Calculated properties

formula	case	theory	remark	ΔE‡_elec(gas) contribution to ΔG‡ (25 °C) [kJ/mol]	ΔΔG‡_solv (continuum model, 25 °C) [kJ/mol]	zero-point correction to the Gibbs free energy barrier at 25 °C [kJ/mol]	thermal enthalpy term in the activation free energy at 25 °C [kJ/mol]	entropic component of the activation free energy (−TΔS, 25 °C) [kJ/mol]
InCl2(H2O)-SbH2 + H2O2 reaction in water (In–Sb bond oxidation, cluster model of InSb)	multistep oxidation in 1 M etchant with 3 extra explicit solvent waters	ωB97M-V/SMD//B3LYP-D4	this method missed its lab check; B3LYP-D4 and ωB97M-V disagree, so the saddle may be misplaced; probably too high, as this functional overestimates saddles with a long O-O bond; the metal has fewer neighbors than in many solids, so may react far more easily than its film; the metal may hold too few waters; ωB97M-V's barriers on metals are below measured ones	9.4	60.7	-1.0	0.1	53.3
the aqueous cleavage of the In-O bond of [In(OH)3-OSi(OH)3]⁻ (a cluster model of a silicate of In) by HF2⁻	3 further explicit waters, etchant at 1 mol/L, a path on which the metal first binds the new group	ωB97M-V/SMD//B3LYP-D4	this method missed its lab check; continuum solvation is poor at so high a charge; the metal has fewer neighbors than in many solids, so may react far more easily than its film; the metal may hold too few waters; ωB97M-V's barriers on metals are below measured ones; forms with a further bridge, which can be much lower, were left out	1.5	27.2	-4.0	-2.7	4.6
the aqueous cleavage of the Sn-O bond of Sn(OH)3-OSi(OH)3 (a cluster model of a silicate of Sn) by water	3 further explicit waters, in pure water, hydrolysis	ωB97M-V/SMD//B3LYP-D4	this method missed its lab check; rough, as its top isn't a saddle; the metal has fewer neighbors than in many solids, so may react far more easily than its film; the metal may hold too few waters; ωB97M-V's barriers on metals are below measured ones; forms with a further bridge, which can be much lower, were left out	39.7	0.5	1.3	-4.3	8.6
Si–Si bond-breaking reaction of NH4⁺/F⁻ with Si(SiH3)F2-SiH3, a cluster model for silicon, in water	associative mechanism, 3 additional explicit waters, preformed etchant complex at 1 mol/L	ωB97M-V/SMD//B3LYP-D4	this method missed its lab check	160.5	-95.1	-4.2	-0.6	0.9
aqueous cleavage of the Zr-O bond of Zr(OH)3-OSi(OH)3 (a cluster model of a silicate of Zr) by acid hydrolysis with H3O⁺	3 additional explicit water molecules, 1 M etchant, hydrolysis	ωB97M-V/SMD//B3LYP-D4	this method missed its lab check; the metal has fewer neighbors than in many solids, so may react far more easily than its film; the metal may hold too few waters; ωB97M-V's barriers on metals are below measured ones; forms with a further bridge, which can be much lower, were left out	107.9	-46.4	-1.5	-4.2	7.9
the aqueous cleavage of the Si-F bond of SiH3-F by acid hydrolysis with H3O⁺	3 further explicit waters, etchant at 1 mol/L, associative path	ωB97M-V/SMD//B3LYP-D4	this method missed its lab check; probably too high, as the hydronium must stay beside the bond	22.2	6.5	0.5	-0.3	43.2
the aqueous cleavage of the Si-O bond of Si(CH3)2-O in the ring Si(CH3)2O(SiH2O)2 (a cluster model of a low-k organosilicate) by F⁻	3 further explicit waters, etchant at 1 mol/L, associative path	ωB97M-V/SMD//B3LYP-D4	this method missed its lab check	-79.9	71.6	12.8	-3.2	62.9
hydrolysis of the B–O bond in the B2O3 cluster model B(OH)2-OB(OH)2 by H2O in aqueous solution	+3 explicit H2O, pure H2O, associative	ωB97M-V/SMD//B3LYP-D4	this method missed its lab check	27.0	-28.7	5.6	-1.4	46.5
the aqueous cleavage of the Al-F bond of AlF2(H2O)3-F by HF	3 further explicit waters, etchant at 1 mol/L, a path on which the metal first binds the new group	ωB97M-V/SMD//B3LYP-D4	this method missed its lab check; ωB97M-V's barriers on metals are below measured ones	31.2	4.7	-6.7	0.3	-0.8
H2PO4⁻-induced splitting of the Si–N bond of the water-solvated silicon nitride cluster Si(NH2)2(OH)-NHSiH3	3 extra explicit H2O, [etchant] = 1 M, associative pathway	ωB97M-V/SMD//B3LYP-D4	this method missed its lab check; ωB97M-V's Si-N barriers are far below those from measured etch rates	63.7	-89.1	12.0	-1.6	55.0
reaction Si(OH)2F-OH + HF + H3O⁺ (Si–O cleavage, aq)	associative mechanism, 3 additional explicit waters, preformed etchant complex at 1 mol/L	ωB97M-V/SMD//B3LYP-D4	this method missed its lab check	-1.5	-24.4	16.9	-2.7	57.8
cleavage of the Si-N bond in Si(NHSiH3)2(OH)-NHSiH3 (a Si3N4 model cluster) by aqueous F⁻	3 extra explicit H2O, [etchant] = 1 M, associative pathway	ωB97M-V/SMD//B3LYP-D4	this method missed its lab check; ωB97M-V's Si-N barriers are far below those from measured etch rates	-83.6	64.8	17.8	-6.5	72.5
aqueous cleavage of the Si-N bond of Si(NH2)3-N(SiH3)2 (a cluster model of silicon nitride) by acetic acid	3 extra explicit H2O, [etchant] = 1 M, associative pathway	ωB97M-V/SMD//B3LYP-D4	this method missed its lab check; probably overstates the barrier, as another protonated group would leave first; ωB97M-V's Si-N barriers are far below those from measured etch rates	69.9	37.9	-5.9	-1.3	3.6
the aqueous cleavage of the Ge-Si bond of Ge(SiH3)3-SiH3 (a cluster model of SiGe) by water	3 further explicit waters, in pure water, direct path with no adduct	ωB97M-V/SMD//B3LYP-D4	this method missed its lab check; ωB97M-V's barriers for Ge and SiGe are far above those from measured etch rates	261.0	-87.8	-3.5	3.4	37.7
the aqueous cleavage of the Si-F bond of Si(SiH3)3-F (a cluster model of silicon after a halogen's etch) by NH3	3 further explicit waters, etchant at 1 mol/L, associative path	ωB97M-V/SMD//B3LYP-D4	this method missed its lab check	15.8	-11.0	13.1	-4.0	62.3
the aqueous cleavage of the Ge-O bond of GeF3-OGe(OH)3 (a cluster model of GeO2) by HF2⁻	3 further explicit waters, etchant at 1 mol/L, associative path	ωB97M-V/SMD//B3LYP-D4	this method missed its lab check	-48.4	107.1	-8.6	0.4	-2.6
Si–O scission (cluster: Si(CH3)2(OH)-OH, model for: low-k SiCOH, etchant: aq. F⁻)	3 extra explicit H2O, [etchant] = 1 M, associative pathway	ωB97M-V/SMD//B3LYP-D4	this method missed its lab check	-53.7	81.4	8.7	-5.2	64.8
the aqueous cleavage of the Si-O bond of Si(OH)3-OH by acetic acid	3 further explicit waters, etchant at 1 mol/L, associative path	ωB97M-V/SMD//B3LYP-D4	this method missed its lab check	-22.8	32.7	3.9	-3.7	58.7
OH⁻-induced Si–C bond scission in Si(OH)F2–CH3 (low-k OSG cluster model) in aqueous solution	3 extra explicit H2O, [etchant] = 1 M, associative pathway	ωB97M-V/SMD//B3LYP-D4	this method missed its lab check	169.9	-7.9	-14.5	-2.9	6.7
aqueous-phase oxidation of Si(SiH3)2(OH)-SiH3 (a model cluster for silicon) by ClO⁻ at the Si-Si bond	multistep oxidation in 1 M etchant with 3 extra explicit solvent waters	ωB97M-V/SMD//B3LYP-D4	this method missed its lab check	-94.6	63.7	13.4	-4.4	66.6
Si-N bond breaking by HF (aqueous, SiO_xN_y cluster model Si(OSiH3)3-NHSiH3)	3 extra explicit H2O, [etchant] = 1 M, associative pathway	ωB97M-V/SMD//B3LYP-D4	this method missed its lab check; ωB97M-V's Si-N barriers are far below those from measured etch rates	-6.9	-5.1	9.3	-4.5	65.1
Si–N bond-breaking reaction between H3PO4 and Si(NHSiH3)(NH2)2-NH2 (silicon nitride in the cluster approximation) under aqueous conditions	3 extra explicit H2O, [etchant] = 1 M, associative pathway	ωB97M-V/SMD//B3LYP-D4	this method missed its lab check; ωB97M-V's Si-N barriers are far below those from measured etch rates	38.0	-1.7	0.3	-0.8	2.1
the aqueous oxidation of the Ge-H bond of Ge(GeH3)F2-H (a cluster model of germanium) by H2O2	3 further explicit waters, etchant at 1 mol/L, multistep oxidation	ωB97M-V/SMD//B3LYP-D4	this method missed its lab check; probably too high, as this functional overestimates saddles with a long O-O bond; ωB97M-V's barriers for Ge and SiGe are far above those from measured etch rates	38.9	37.5	2.3	-1.8	57.1
reaction of the HF2⁻ anion with SiF3–OSiH3 (model compound for SiO2) that cleaves the Si–O linkage in water	3 extra explicit H2O, [etchant] = 1 M, associative pathway	ωB97M-V/SMD//B3LYP-D4	this method missed its lab check; rough, as its top isn't a saddle	-33.8	9.2	4.5	4.0	42.0